Computed values

crystal, symmetry, system, functional, remark, result
Ni3Co4Pt, Pmm2, (010) in-plane biaxial strain of +1%, PBEsol, -, a-axis lattice constant 2.550 Å; b-axis lattice constant 3.463 Å; cell length c 10.13 Å; theoretical density 11.27 g/cm³; mean nearest-neighbour distance 2.436 Å; shortest Pt–X distance (X in the first shell) 2.550 Å
GaHg3Sr4, Pmm2, -, HSE06, -, incompressibility 27 GPa
PdPt2Fe3, P4/mmm, ↑↑ spin arrangement, HSE06, -, calculated band gap 0.00 eV
C14H10In2Cl4O4, P-1, -, rVV10, doubtful: it relaxed to a cell whose proportions differ from the given one's by over 8%, incompressibility 14 GPa
ordered Ba0.5Sr1.5Mg2Bi2S, Amm2, -, HSE06, -, calculated minimum direct band gap 0.606 eV
CaGeSe2, Fd-3m, -, vdW-DF3-opt2, -, V/N 24.3 Å3/atom
Fe2SrBa3Se9, P3m1, -, PBEsol, not the ground state, theoretical density 5.260 g/cm³; mean nearest-neighbour distance 2.632 Å; a-axis lattice constant 6.633 Å; cell length c 10.95 Å; mean radius of the first coordination shell around the selenium site 2.488 Å
YS, F-43m, -, rSCAN, -, density of states N(E) averaged over approximately EF ± 0.2 eV 0.503 states/eV per atom; ⟨vF⟩ 5.767 10⁵ m/s
K4Na2SbBi, P-6m2, -, PET-MAD-S 1.6 (machine-learned potential), -, Hill-averaged shear modulus GH 9.93 GPa; modulus of elasticity (Hill average) 23.83 GPa; second-order elastic constant C11 29.86 GPa; second-order elastic constant C12 7.13 GPa; second-order elastic constant C13 5.76 GPa; second-order elastic constant C33 23.20 GPa
NbTi3C2N2, R-3m, at p = 6 GPa, PET-MAD-S 1.6 (machine-learned potential), -, V/N 9.9 Å3/atom
NbSb6O12, R-3, -, HSE06, doubtful: it includes the strain energy of another functional's geometry, enthalpy of formation -1.48 eV/atom
Al2Ga4InN7, R3m, -, MACE-MPA-0 (machine-learned potential), -, Hill-averaged shear modulus GH 90.93 GPa; modulus of elasticity (Hill average) 229.6 GPa; second-order elastic constant C11 315.5 GPa; second-order elastic constant C12 98.34 GPa; second-order elastic constant C13 68.12 GPa; second-order elastic constant C33 348.9 GPa
NbMo2VSe8, P2/m, -, LDA+U, -, calculated band gap 0.00 eV
HfAl2MgO6, R3, -, LAK, doubtful: it includes the strain energy of another functional's geometry, enthalpy of formation -3.39 eV/atom
Ge7C, Pmm2, -, r²SCAN, -, a-axis lattice constant 3.816 Å; b-axis lattice constant 7.674 Å; cell length c 5.398 Å; theoretical density 5.467 g/cm³; mean nearest-neighbour distance 2.234 Å; shortest Ge–X distance (X in the first shell) 2.027 Å
ScY2LaP4, Imma, "(001)-plane biaxial strain: -2.25%, cell clamped out of plane", PBEsol, -, strain energy per atom 16.00 meV/atom; mean in-plane stress (negative in compression) -5.220 GPa